DFT results

We ran LDA on the (001) surface of CsC2N5 [C2/c] (6.0 Å film) and found that its electron affinity is 2.20 eV.

We ran LDA on the (110) surface plane of ordered Hg$_{0.5}$Zn$_{0.5}$Te [I$\bar{4}$2d] (13.4 Å thick layer) and found that its theoretical band gap is 0.88 eV.